When Ce2NaBr6 in P-31m, No. 162 is calculated with r²SCAN+U, the electron band mass is 14.00 mₑ.
When IrGaAcO6 in P312, No. 149 is calculated with r2SCAN, the electron band mass is 1.60 mₑ.
We ran r²SCAN+rVV10 on C7H12AlBCl6N2 in P21, No. 4 and found that its electron band mass is 37.00 mₑ.
When CdBa3Si2O8 in P-3m1, No. 164 is calculated with r2SCAN, the electron band mass is 0.47 mₑ.
When La5As2O10Br in C2/m, No. 12 is calculated with r2SCAN, the electron band mass is 1.10 mₑ.
We ran r2SCAN on thortveitite (Sc2Si2O7) and found that its electron band mass is 2.20 mₑ.
We ran r2SCAN on Na4LuC3O9F in Cc, No. 9 and found that its electron band mass is 0.73 mₑ.
When Sn2Er2O7 pyrochlore is calculated with r2SCAN, the electron band mass is 0.36 mₑ.